Ti2Mo (C2/m) by r2SCAN → resistivity times mean free path along worst axis 13.7 ×10⁻¹⁶ Ω m²
Pd1 Pt2 Sn1 (P4/mmm) by r2SCAN → resistivity times mean free path along worst axis 55.0 ×10⁻¹⁶ Ω m²
Hf2 Ir3 Ru3 (Pmmm) by r2SCAN → resistivity times mean free path along worst axis 8.35 ×10⁻¹⁶ Ω m²
Cr1 Eu1 H5 (Pnma) by r2SCAN → resistivity times mean free path along worst axis 341 ×10⁻¹⁶ Ω m², spin polarisation of current -43 %
Cu1 Ga5 La1 Pt1 (Imm2) by r2SCAN → resistivity times mean free path along worst axis 19.2 ×10⁻¹⁶ Ω m²
Zn18Al11 (Cm) by r2SCAN → resistivity times mean free path along worst axis 16.7 ×10⁻¹⁶ Ω m²
Ga1 In1 La1 Sn1 (Pmmm) by r2SCAN → resistivity times mean free path along worst axis 15.4 ×10⁻¹⁶ Ω m²
Cu1 Ge4 Pt3 Y2 (P-4m2) by r2SCAN → resistivity times mean free path along worst axis 15.0 ×10⁻¹⁶ Ω m²